{"compound": "gaseous ZnMe2", "system": "name: dimethylzinc", "method": "CCSD(T)//ωB97X-D3(BJ)", "remark": "not checked against measurements", "adiabatic ionization energy [eV]": 9.00}
{"compound": "amorphous indium zinc oxide with an atomic In:Zn ratio of 1:1", "system": "O atom (bonded to 3 In and 1 Zn at 2.02 to 2.20 Å), pristine, quenched model 4", "method": "HSE06 on r²SCAN geometries", "remark": "such values missed their lab check; a learned potential made the glass", "quadrupole coupling C_Q of ¹⁷O [MHz]": -1.48}
{"compound": "the gas-phase dissociation SiCl2(thf)⁺ → SiCl2 + THF⁺", "system": "thf: tetrahydrofuran", "method": "ωB97M-V//ωB97X-D3(BJ)", "remark": "not checked against measurements", "dissociation energy at 0 K [eV]": 2.53}
{"compound": "amorphous InGaZnO4 of low density (5.53 g/cm³)", "system": "In atom (bonded to 5 O; 3.16 Å from the defect) at an O vacancy holding two H (charge +2; as one H on metal and a hydroxyl; the missing O was bonded to 3 In and 1 Ga; nearest metals Ga at 1.9 Å, In at 2.3 Å, In at 2.4 Å, In at 2.6 Å and In at 3.5 Å)", "method": "HSE06 on r²SCAN geometries", "remark": "such values missed their lab check, which had only other elements; a learned potential made the glass; includes a lasting rearrangement of the glass", "quadrupole coupling C_Q of ¹¹⁵In [MHz]": 382}
{"compound": "SiC", "space_group": "P63mc", "system": "S on C's site at the single Shockley stacking fault (3,1) on (0001), 4H polytype, Zhdanov numbers counted towards the Si face, charge 0, relative to its hexagonal site in the bulk", "method": "HSE06 on r²SCAN geometries (VASP)", "remark": "not checked against measurements; a lower structure may be missing", "site energy (0.9 Å from the fault's middle towards the cation face, in cubic stacking) [eV]": -0.030, "site energy (1.6 Å from the fault's middle towards the anion face, in cubic stacking) [eV]": -0.381}
{"compound": "baddeleyite-type HfO₂", "system": "Zr substitutional on Hf, M_tot = 0 μ_B at q = 0, M_tot = 1 μ_B at q = -1", "method": "DD-r²SCAN", "transition level above valence band (0/-1) [eV]": 6.09, "transition level below conduction band (0/-1) [eV]": 0.49}
{"compound": "CuAu-ordered GaAlAs2", "space_group": "P-4m2", "system": "interstitial Cr, an ordered alloy", "method": "DD-RSH-CAM", "remark": "a lower state may be missing; a further charge may be stable; this method missed its lab check", "highest stable charge [e]": 1, "lowest stable charge [e]": 0.00}
{"compound": "substrate-free TiO₂ film (tetragonal rutile, P42/mnm) with (101) orientation and 6 layers of cations", "system": "1 adsorbed H₂O per face in a 2×1 cell (50 Å²)", "method": "r²SCAN+rVV10", "remark": "not checked against measurements", "mean bond length of O bound to 2 cations (at the surface) [Å]": 1.83, "mean Bader charge of O bound to 2 cations (at the surface) [e]": -1.09, "mean bond length of O bound to 3 cations (at the surface) [Å]": 2.00, "mean Bader charge of O bound to 3 cations (at the surface) [e]": -1.20, "mean bond length of OH bound to 1 cation (at the surface) [Å]": 1.88, "mean Bader charge of OH bound to 1 cation (at the surface) [e]": -0.59}